Calculated properties

Crystal & System & Method & Remark & Highest harmonic vibrational frequency of the defect atoms (host fixed) [cm⁻¹] & Atoms-in-molecules (AIM) charge on that fluorine atom [e] \\
\hline
fluorine-on-oxygen substitutional defect in InGaZnO$_{4}$ (amorphous, low density, 5.53 g/cm³) & charge +1, as a fluoride ion, with F bonded to Zn at 1.99 Å, Ga at 2.00 Å, In at 2.41 Å & r²SCAN & a learned potential made the glass & 391 & -0.79 \\